Relaxed structures from a DFT study of O on As's site at the coherent twin boundary on (111) in BAs (F-43m); a rotation twin

They can include metastable forms, forms that only their symmetry keeps from distorting, and reference structures, such as a clean host or a free molecule. Many lattices were held, and may come from another functional. Learned potentials proposed many of the starting structures, and made any amorphous part.

A periodic cell with the fault and a point defect at one site (143 As, 144 B and 1 O atoms, charge +1), relaxed in r2SCAN:
288
Lattice="10.1538 -5.8623 0 0 11.7246 0 0 0 33.2042" pbc="T T T"
B 0.18 -0.103 0.267
O 0.402 -0.229 1.728
As 5.067 -2.925 2.045
As 8.434 -2.921 2.045
As 3.37 0.01 2.012
As 6.752 -0.002 2.042
As 10.148 0.007 2.044
As 1.715 2.944 2.037
As 5.068 2.932 2.044
As 8.462 2.906 2.037
As 3.377 5.879 2.042
As 6.746 5.881 2.045
As 1.676 8.802 2.012
B 1.508 -0.87 2.46
B 5.05 -0.972 2.738
B 3.382 1.949 2.745
B 0.003 7.821 2.745
B 3.367 7.838 2.738
B 6.754 -3.9 2.766
B 8.453 -0.945 2.759
B 6.739 1.946 2.756
B 1.684 4.916 2.755
B 5.044 4.877 2.758
B 10.152 -3.57 2.86
B 8.166 4.717 2.861
As 1.602 -0.924 4.683
As 6.739 -3.891 4.824
As 10.134 -3.901 4.842
As 5.044 -0.964 4.802
As 8.434 -0.958 4.821
As 3.368 1.964 4.811
As 6.747 1.959 4.82
As 10.138 1.964 4.811
As 1.677 4.903 4.82
As 5.046 4.9 4.821
As 8.445 4.899 4.841
As 3.357 7.838 4.802
B 3.32 -1.917 5.44
B 8.423 -4.863 5.508
B 6.738 -1.936 5.508
B 10.13 -1.911 5.516
B 1.676 0.983 5.492
B 5.052 0.983 5.508
B 8.444 0.995 5.512
B 3.36 3.915 5.512
B 6.719 3.907 5.516
B 10.14 3.92 5.492
B 1.675 6.858 5.508
B 5.046 6.858 5.508
As 3.343 -1.93 7.538
As 8.442 -4.874 7.582
As 6.744 -1.94 7.576
As 10.134 -1.942 7.586
As 1.672 0.985 7.568
As 5.057 0.986 7.577
As 8.443 0.99 7.58
As 3.364 3.918 7.58
As 6.749 3.92 7.586
As 10.137 3.922 7.568
As 1.674 6.853 7.577
As 5.052 6.854 7.576
B 5.043 -2.911 8.248
B 10.137 -5.852 8.265
B 8.438 -2.918 8.268
B 3.362 0.011 8.261
B 6.75 0.012 8.269
B 10.136 0.017 8.27
B 1.673 2.938 8.266
B 5.054 2.938 8.27
B 8.446 2.945 8.266
B 3.364 5.873 8.269
B 6.746 5.877 8.268
B 1.672 8.808 8.261
As 10.14 -5.854 10.361
As 5.055 -2.918 10.351
As 8.445 -2.922 10.363
As 3.368 0.008 10.358
As 6.755 0.009 10.363
As 10.14 0.009 10.364
As 1.677 2.938 10.362
As 5.063 2.939 10.364
As 8.449 2.942 10.362
As 3.37 5.871 10.363
As 6.754 5.873 10.363
As 1.678 8.804 10.358
B 8.448 -4.877 11.056
B 3.369 -1.944 11.055
B 6.752 -1.946 11.052
B 10.14 -1.946 11.057
B 1.679 0.984 11.056
B 5.062 0.984 11.055
B 8.448 0.986 11.056
B 3.37 3.916 11.056
B 6.756 3.917 11.057
B 10.141 3.917 11.056
B 1.679 6.85 11.055
B 5.061 6.851 11.052
As 8.453 -4.88 13.128
As 3.375 -1.948 13.126
As 6.759 -1.949 13.125
As 10.145 -1.949 13.128
As 1.684 0.982 13.127
As 5.067 0.983 13.127
As 8.453 0.983 13.128
As 3.376 3.914 13.128
As 6.761 3.914 13.128
As 10.146 3.914 13.127
As 1.684 6.846 13.127
As 5.068 6.847 13.125
B 6.761 -3.903 13.816
B 10.146 -3.903 13.817
B 1.684 -0.972 13.817
B 5.068 -0.972 13.816
B 8.452 -0.972 13.815
B 3.376 1.959 13.817
B 6.761 1.959 13.816
B 10.146 1.96 13.817
B 1.684 4.891 13.816
B 5.069 4.892 13.815
B 8.454 4.89 13.817
B 3.377 7.822 13.816
As 6.766 -3.905 15.89
As 10.151 -3.906 15.891
As 1.689 -0.974 15.891
As 5.074 -0.974 15.891
As 8.458 -0.975 15.89
As 3.382 1.957 15.891
As 6.766 1.957 15.891
As 10.151 1.957 15.891
As 1.689 4.888 15.891
As 5.074 4.889 15.89
As 8.459 4.888 15.891
As 3.382 7.819 15.891
B 10.152 -5.86 16.581
B 5.075 -2.929 16.581
B 8.459 -2.929 16.581
B 3.382 0.002 16.581
B 6.767 0.002 16.581
B 10.151 0.002 16.581
B 1.69 2.933 16.581
B 5.075 2.934 16.581
B 8.459 2.933 16.581
B 3.382 5.865 16.581
B 6.767 5.865 16.581
B 1.69 8.796 16.581
As 5.08 -2.932 18.655
As 8.464 -2.932 18.655
As 0.003 -0.001 18.655
As 3.388 -0.001 18.656
As 6.772 -0.001 18.655
As 1.695 2.93 18.655
As 5.08 2.93 18.655
As 8.464 2.93 18.655
As 0.003 5.862 18.655
As 3.388 5.862 18.655
As 6.772 5.862 18.655
As 1.695 8.793 18.656
B 8.465 -4.887 19.345
B 3.389 -1.956 19.346
B 6.773 -1.956 19.346
B 1.696 0.976 19.346
B 5.081 0.975 19.346
B 8.465 0.975 19.346
B 0.004 3.907 19.346
B 3.388 3.907 19.346
B 6.773 3.907 19.346
B 1.696 6.838 19.346
B 5.081 6.838 19.346
B 0.004 9.769 19.346
As 8.47 -4.889 21.419
As 3.393 -1.958 21.42
As 6.778 -1.959 21.42
As 1.701 0.973 21.42
As 5.086 0.972 21.421
As 8.47 0.973 21.42
As 0.009 3.904 21.42
As 3.393 3.904 21.42
As 6.778 3.904 21.42
As 1.701 6.835 21.421
As 5.086 6.835 21.42
As 0.009 9.767 21.42
B 6.779 -3.913 22.111
B 1.702 -0.982 22.11
B 5.086 -0.983 22.112
B 8.471 -0.982 22.111
B 0.009 1.949 22.11
B 3.394 1.949 22.11
B 6.779 1.95 22.111
B 1.701 4.88 22.111
B 5.087 4.881 22.111
B 8.471 4.881 22.11
B 0.009 7.812 22.11
B 3.395 7.812 22.112
As 6.784 -3.916 24.184
As 1.706 -0.984 24.183
As 5.091 -0.986 24.185
As 8.475 -0.985 24.183
As 0.013 1.946 24.183
As 3.398 1.946 24.183
As 6.783 1.948 24.183
As 1.705 4.877 24.183
As 5.091 4.878 24.183
As 8.475 4.879 24.183
As 0.014 7.81 24.183
As 3.4 7.81 24.185
B 5.095 -2.942 24.88
B 8.476 -2.94 24.878
B 0.014 -0.008 24.876
B 3.399 -0.009 24.875
B 6.784 -0.007 24.874
B 1.705 2.921 24.875
B 5.09 2.923 24.874
B 8.477 2.925 24.875
B 0.014 5.855 24.875
B 3.399 5.854 24.874
B 6.785 5.855 24.878
B 1.707 8.786 24.875
As 5.104 -2.947 26.979
As 8.483 -2.944 26.974
As 0.019 -0.011 26.971
As 3.404 -0.012 26.97
As 6.789 -0.01 26.967
As 1.709 2.917 26.97
As 5.094 2.92 26.969
As 8.483 2.924 26.97
As 0.018 5.853 26.969
As 3.403 5.851 26.967
As 6.791 5.851 26.974
As 1.713 8.784 26.97
B 6.802 -3.926 27.686
B 1.711 -0.987 27.667
B 5.099 -0.989 27.664
B 8.481 -0.988 27.664
B 0.018 1.94 27.674
B 3.402 1.941 27.667
B 6.791 1.946 27.66
B 1.711 4.871 27.66
B 5.097 4.874 27.664
B 8.484 4.877 27.674
B 0.021 7.808 27.667
B 3.407 7.804 27.664
As 1.714 -0.99 29.737
As 5.102 -0.992 29.731
As 8.484 -0.99 29.732
As 0.025 1.935 29.749
As 3.405 1.937 29.737
As 6.794 1.945 29.726
As 1.713 4.868 29.726
As 5.099 4.873 29.732
As 8.491 4.873 29.749
As 0.025 7.807 29.738
As 3.411 7.802 29.731
As 6.814 -3.934 29.769
B 3.409 -1.968 30.419
B 6.795 -1.97 30.426
B 1.711 0.959 30.439
B 5.107 0.966 30.413
B 8.484 0.967 30.42
B 0.021 3.894 30.422
B 3.405 3.894 30.419
B 6.792 3.898 30.422
B 1.717 6.819 30.413
B 5.104 6.825 30.427
B 0.026 9.764 30.44
B 8.521 -4.919 30.495
As 3.406 -1.966 32.486
As 6.792 -1.972 32.494
As 1.732 0.956 32.518
As 5.117 0.967 32.476
As 8.484 0.964 32.49
As 0.018 3.896 32.492
As 3.407 3.896 32.49
As 6.789 3.899 32.492
As 1.721 6.81 32.476
As 5.103 6.828 32.494
As 0.038 9.748 32.519
As 8.557 -4.941 32.62
B 5.095 -2.942 33.18
B 8.487 -2.949 33.188
B 3.439 0.003 33.161
B 6.795 -0.012 33.178
B 1.709 2.922 33.174
B 5.097 2.919 33.177
B 8.478 2.922 33.174
B 3.408 5.846 33.178
B 6.797 5.849 33.188
B 0.021 5.852 33.178
B 1.717 8.745 33.16

A periodic cell with the fault and a point defect at one site (143 As, 144 B and 1 O atoms, charge +1), relaxed in r2SCAN:
288
Lattice="10.1538 -5.8623 0 0 11.7246 0 0 0 33.2042" pbc="T T T"
As 8.438 -2.925 2.046
As 1.716 2.937 2.045
As 3.236 -0.001 2.059
As 6.729 0.01 2.056
As 5.085 2.934 2.058
As 8.495 2.925 2.059
As 0 5.851 2.056
As 3.425 5.872 2.056
As 6.918 5.862 2.059
As 1.66 8.788 2.059
As 5.069 8.796 2.058
O 0 11.257 2.382
B 5 -0.972 2.748
B 5.154 4.89 2.748
B 8.813 4.892 2.749
B 0 7.78 2.748
B 1.342 10.755 2.749
B 8.447 -0.953 2.759
B 3.383 1.949 2.753
B 6.778 1.97 2.752
B 1.707 4.909 2.759
B 3.376 7.832 2.752
B 6.771 7.811 2.753
B 0 2.283 2.872
As 6.77 -3.907 4.823
As 5.06 -0.973 4.817
As 8.452 -0.97 4.827
As 3.385 1.955 4.823
As 6.772 1.959 4.821
As 1.703 4.892 4.827
As 5.095 4.889 4.817
As 8.501 4.882 4.829
As 0.001 7.813 4.828
As 3.383 7.822 4.821
As 1.654 10.745 4.829
As 0.001 1.951 4.853
B 6.759 -1.952 5.508
B 1.7 0.974 5.518
B 5.078 0.98 5.51
B 8.461 0.983 5.519
B 0.001 3.941 5.523
B 3.396 3.911 5.508
B 6.786 3.915 5.503
B 1.695 6.845 5.519
B 5.078 6.842 5.51
B 8.455 6.837 5.518
B 3.369 9.777 5.503
B 0.001 9.761 5.562
As 8.464 -4.883 7.589
As 6.766 -1.951 7.582
As 1.692 0.979 7.589
As 5.078 0.98 7.582
As 8.461 0.979 7.589
As 0.001 3.912 7.593
As 3.39 3.911 7.581
As 6.778 3.911 7.58
As 1.695 6.841 7.589
As 5.078 6.842 7.582
As 0.001 9.761 7.612
As 3.378 9.773 7.58
B 5.074 -2.928 8.271
B 8.459 -2.929 8.275
B 0.001 -0.002 8.281
B 3.386 0.002 8.273
B 6.769 0.001 8.275
B 1.696 2.934 8.275
B 5.082 2.934 8.271
B 8.46 2.93 8.288
B 0.001 5.868 8.278
B 3.387 5.863 8.275
B 6.77 5.864 8.273
B 1.696 8.792 8.288
As 5.077 -2.931 10.367
As 8.462 -2.93 10.37
As 0.001 0 10.373
As 3.385 0 10.368
As 6.769 -0.001 10.369
As 1.694 2.932 10.37
As 5.079 2.932 10.367
As 8.46 2.93 10.376
As 0.001 5.863 10.372
As 3.387 5.862 10.369
As 6.771 5.862 10.368
As 1.696 8.792 10.377
B 8.462 -4.885 11.063
B 3.387 -1.954 11.065
B 6.769 -1.954 11.062
B 1.694 0.977 11.063
B 5.078 0.977 11.062
B 8.461 0.976 11.066
B 0.001 3.908 11.063
B 3.387 3.908 11.062
B 6.769 3.908 11.065
B 1.695 6.838 11.066
B 5.078 6.839 11.062
B 0.001 9.77 11.066
As 8.462 -4.886 13.133
As 3.387 -1.955 13.133
As 6.77 -1.956 13.132
As 1.694 0.976 13.133
As 5.078 0.976 13.132
As 8.462 0.975 13.134
As 0.001 3.907 13.132
As 3.386 3.907 13.132
As 6.769 3.907 13.133
As 1.694 6.837 13.134
As 5.078 6.838 13.132
As 0.001 9.769 13.134
B 6.77 -3.91 13.821
B 1.694 -0.978 13.821
B 5.078 -0.978 13.821
B 8.462 -0.979 13.822
B 0.001 1.953 13.821
B 3.386 1.953 13.821
B 6.77 1.953 13.821
B 1.694 4.883 13.822
B 5.078 4.884 13.821
B 8.462 4.884 13.821
B 0.001 7.814 13.821
B 3.386 7.815 13.821
As 5.078 -0.979 15.893
As 8.462 -0.98 15.893
As 0.001 1.952 15.893
As 3.386 1.952 15.893
As 6.77 1.952 15.893
As 1.693 4.883 15.894
As 5.078 4.883 15.893
As 8.462 4.883 15.893
As 0.001 7.814 15.893
As 3.386 7.814 15.893
As 6.77 7.814 15.893
As 1.693 10.745 15.893
B 8.462 -2.934 16.583
B 3.385 -0.002 16.582
B 6.77 -0.003 16.582
B 1.693 2.928 16.582
B 5.078 2.929 16.582
B 8.462 2.929 16.582
B 0.001 5.859 16.582
B 3.385 5.86 16.582
B 6.77 5.86 16.582
B 1.693 8.791 16.582
B 5.078 8.791 16.582
B 0.001 11.722 16.582
As 8.462 -2.934 18.654
As 3.385 -0.003 18.655
As 6.77 -0.003 18.654
As 1.693 2.928 18.655
As 5.078 2.928 18.654
As 8.462 2.928 18.654
As 0.001 5.859 18.655
As 3.385 5.86 18.654
As 6.77 5.86 18.654
As 1.693 8.79 18.654
As 5.077 8.791 18.654
As 0.001 11.722 18.654
B 6.769 -1.957 19.344
B 1.693 0.974 19.344
B 5.077 0.974 19.344
B 8.462 0.974 19.344
B 0 3.905 19.344
B 3.385 3.905 19.344
B 6.77 3.905 19.344
B 1.693 6.836 19.344
B 5.077 6.836 19.344
B 8.462 6.836 19.344
B 0 9.768 19.344
B 3.385 9.768 19.344
As 6.769 -1.957 21.415
As 1.693 0.974 21.416
As 5.077 0.974 21.416
As 8.462 0.974 21.416
As 0 3.905 21.416
As 3.385 3.905 21.415
As 6.769 3.905 21.416
As 1.693 6.837 21.416
As 5.077 6.837 21.415
As 8.462 6.836 21.416
As 0 9.767 21.416
As 3.385 9.768 21.416
B 5.077 -0.98 22.105
B 8.461 -0.98 22.105
B 0 1.951 22.105
B 3.385 1.951 22.105
B 6.769 1.951 22.106
B 1.692 4.882 22.105
B 5.077 4.882 22.105
B 8.462 4.882 22.105
B 0 7.813 22.105
B 3.385 7.813 22.105
B 6.769 7.813 22.105
B 1.692 10.744 22.105
As 5.077 -0.979 24.176
As 8.461 -0.979 24.176
As 0 1.952 24.175
As 3.385 1.952 24.175
As 6.769 1.952 24.176
As 1.693 4.883 24.176
As 5.076 4.883 24.176
As 8.461 4.882 24.176
As 0 7.814 24.176
As 3.385 7.814 24.176
As 6.768 7.814 24.175
As 1.693 10.745 24.176
B 8.461 -2.933 24.865
B 3.385 -0.002 24.866
B 6.769 -0.002 24.868
B 1.693 2.929 24.865
B 5.076 2.929 24.868
B 8.461 2.928 24.868
B 0 5.86 24.867
B 3.385 5.86 24.868
B 6.768 5.86 24.866
B 1.692 8.79 24.868
B 5.077 8.791 24.868
B 0 11.722 24.866
As 8.459 -2.931 26.958
As 3.386 -0.002 26.96
As 6.768 -0.001 26.962
As 1.693 2.931 26.958
As 5.077 2.93 26.962
As 8.46 2.927 26.961
As 0 5.859 26.96
As 3.385 5.861 26.962
As 6.767 5.86 26.96
As 1.693 8.79 26.961
As 5.076 8.792 26.962
As 0 11.723 26.96
B 0 1.955 27.647
B 5.077 -0.979 27.66
B 8.46 -0.978 27.657
B 3.383 1.952 27.654
B 6.768 1.952 27.661
B 1.693 4.884 27.657
B 5.076 4.883 27.66
B 8.46 4.883 27.652
B 0 7.814 27.655
B 3.385 7.814 27.661
B 6.77 7.814 27.654
B 1.693 10.745 27.652
As 5.076 -0.978 29.729
As 8.459 -0.977 29.725
As -0.001 1.96 29.714
As 3.39 1.956 29.725
As 6.767 1.952 29.73
As 1.694 4.885 29.725
As 5.077 4.884 29.729
As 8.457 4.88 29.72
As 0 7.806 29.724
As 3.385 7.814 29.73
As 6.763 7.818 29.725
As 1.696 10.742 29.72
B 8.466 -4.886 30.387
B 6.77 -1.954 30.421
B 1.687 0.977 30.387
B 5.075 0.974 30.426
B 8.459 0.974 30.422
B 0 3.911 30.413
B 3.383 3.908 30.421
B 6.767 3.905 30.423
B 1.694 6.836 30.422
B 5.078 6.837 30.426
B 0 9.767 30.39
B 3.386 9.768 30.423
As 8.442 -4.87 32.488
As 6.764 -1.95 32.494
As 1.712 0.992 32.488
As 5.069 0.976 32.5
As 8.459 0.975 32.494
As 0 3.92 32.483
As 3.389 3.912 32.494
As 6.771 3.906 32.496
As 1.695 6.838 32.494
As 5.085 6.839 32.5
As 0 9.739 32.488
As 3.383 9.769 32.496
B 0 11.719 32.836
B 5.077 -2.932 33.192
B 8.473 -2.916 33.178
B 3.374 -0.006 33.195
B 6.762 0.003 33.191
B 1.681 2.946 33.178
B 5.077 2.931 33.192
B 8.455 2.926 33.192
B 0 5.866 33.188
B 3.391 5.865 33.191
B 6.779 5.856 33.196
B 1.699 8.788 33.192
